Within r²SCAN+rVV10, the reaction SiCl4(g) + H* → SiCl3* + HCl(g) (exchange with a surface group; the two bonds swap partners) at a surface Si atom on H-covered Si(110) (1.25 nm² cell) (remark: not checked against measurements) is found to have an activation barrier (from the adsorbed state) of 2.79 eV, a transition-state energy (relative to the separated reactants) of 2.50 eV, a reverse barrier (from the adsorbed products) of 1.94 eV and an overall barrier (largest rise from any state to a later one, desorption included) of 2.79 eV.
The reaction Sn-O-H* + HfCl4 → Sn-O-HfCl3* + HCl (next cycle's ligand exchange; following O-H* + SnCl4 → O-SnCl3* + HCl and then O-SnCl3* + H2O → O-SnCl2(OH)* + HCl and then O-SnCl2(OH)* + H2O → O-SnCl(OH)2* + HCl and then O-SnCl(OH)2* + H2O → O-Sn(OH)3* + HCl; the grafted Sn is bonded to one O and one OH of the surface) on low-cristobalite SiO2(101) with 4.9 single silanol groups per square nanometre (cell cross-section 1.63 nm² parallel to the surface) was studied in rev-vdW-DF2//r²SCAN+rVV10 (remark: r2SCAN+rVV10 missed its lab check on barriers; a lower path may exist), where its activation barrier (from the adsorbed state) equals 0.99 eV, its transition-state energy (relative to the separated reactants) equals -0.55 eV, its reverse barrier (from the adsorbed products) equals 0.00 eV and its overall barrier (largest rise from any state to a later one, desorption included) equals 1.34 eV.